First-principles data

We ran r2SCAN on r2SCAN+rVV10 geometries on reacted Si2H6 (split into 2 × SiH (on Ru) and 4 × H (on Ru)) on bare RuAl(110) (coverage 1.00 per nm²) (remark: other products may be lower) and found that its work function after adsorption is 4.63 eV.
We ran r2SCAN on r2SCAN+rVV10 geometries on reacted AlMe2Cl (split into CH3Al (on Co), CH3 (on Co) and Cl (on Co)) on bare Co(0001) (coverage 1.19 per nm²) (remark: other products may be lower) and found that its work function after adsorption is 4.33 eV.
We ran r2SCAN on r2SCAN+rVV10 geometries on intact adsorbed SiMe2(NMe2)2 on (2×2)-O_fcc/Ir(111) at θ_O = 0.25 (0.98 nm⁻² coverage) and found that its work function after adsorption is 3.98 eV.
We ran r2SCAN on r2SCAN+rVV10 geometries on reacted trisilylamine (split into SiH2 (on N and Ta), 3 × H (on Ta) and H4NSi2 (on N and Ta)) on bare cubic TaN(100), distorted (coverage 0.65 per nm²) (remark: the thin slab distorts; the surface is metastable, as it has a lower form; other products may be lower) and found that its work function after adsorption is 3.89 eV.
When reacted InCl3 (split into ClIn (on Cu) and 2 × Cl (on Cu)) on clean (111) surface of copper (1.14 nm⁻² coverage) is calculated with r2SCAN on r2SCAN+rVV10 geometries (remark: other products may be lower), the work function after adsorption is 5.50 eV.
We ran r2SCAN on r2SCAN+rVV10 geometries on reacted HNMe2 (turned into C2H8N (with H from the slab, with no bond to the surface)) on TiN(111), with a full layer of O in the places of the next N, and H on one O in three (coverage 1.08 per nm²) (remark: an idealized termination; other products may be lower) and found that its work function after adsorption is 2.12 eV.
When intact adsorbed SF4 on clean (0001) surface of ruthenium (0.99 nm⁻² coverage) is calculated with r2SCAN on r2SCAN+rVV10 geometries (remark: at best metastable, as a reacted form is lower), the work function after adsorption is 5.68 eV.
We ran r2SCAN on r2SCAN+rVV10 geometries on intact adsorbed acetic acid on Mo(110), with half a layer of O in threefold hollows (2×1) (coverage 0.89 per nm²) and found that its work function after adsorption is 4.19 eV.
We ran r2SCAN on r2SCAN+rVV10 geometries on intact adsorbed C2H2 on clean NiSi(010) (Pnma setting, b the shortest axis) (0.89 nm⁻² coverage) (remark: the thin slab distorts; the surface is metastable, as it has a lower form) and found that its work function after adsorption is 4.55 eV.
When intact adsorbed SiCl2 on clean (110)-oriented NiAl surface (1.08 nm⁻² coverage) is calculated with r2SCAN on r2SCAN+rVV10 geometries, the work function after adsorption is 5.04 eV.
We ran r2SCAN on r2SCAN+rVV10 geometries on reacted HBr (split into Br (on Al) and H (on Al)) on bare Al(111) (coverage 0.91 per nm²) (remark: other products may be lower) and found that its work function after adsorption is 4.77 eV.
When reacted SiCl4 (split into Cl3Si (on Si and Ti) and Cl (on Ti)) on bare C54-TiSi2(001) (coverage 0.64 per nm²) is calculated with r2SCAN on r2SCAN+rVV10 geometries (remark: the thin slab distorts; the surface is metastable, as it has a lower form; other products may be lower), the work function after adsorption is 4.21 eV.